First-principles data

Crystal  Space group  Case  Method  Remark  Result
HgCd2MgS4  I-42m  -  PET-OMAD-S (machine-learned potential)  -  atomic volume 24.3 Å3/atom
CdZnGe2Bi4  I-4  -4.5% biaxial strain in the (001) plane  DFT (PBEsol)  without LO-TO splitting  ω_max(Γ) 191 cm-1
Ni8La2SiGe  Immm  -  HISS  -  atomic volume 14.2 Å3/atom
Lu2BiAsO8  C2  -  SevenNet-0 (machine-learned potential)  -  compression modulus 135 GPa
Mn3HgSe3Te  P3m1  -  PET-OMat-S (machine-learned potential)  not the ground state  heat of formation -0.28 eV per atom
IrRuCaAs2  I-4m2  -  rev-vdW-DF2  -  atomic volume 18.7 Å3/atom
ZnMoV2  P4/nmm  -  DFT (PBEsol)  -  compression modulus 173 GPa
ordered Mg0.5Zn0.5S  R3m  -  hybrid DFT (HSE06)  -  calculated E_g (direct) 3.658 eV
AuAg2MnS4  I-42m  -  DFT-LDA  -  magnetic moment per atom 0.21 μ_B/atom
PdLaGe2Si  I4mm  -  OFR2  -  heat of formation -0.72 eV per atom
Sc2O2Se  P-3m1  -  DFT (r2SCAN)  -  average electron effective mass 0.77 m_e
Cd3Mg2STe4  R3m  -  AM05  -  directional harmonic mean hole mass ⟨1/m_h*⟩⁻¹ 0.271 m_e